Simulation summary

compound, theory, remark, Φm of the separated electrode [eV], unrelaxed Wad [J m⁻²]
film of MoOs on amorphous HfO2, r2SCAN meta-GGA, a learned potential made the glass, 4.126, 2.697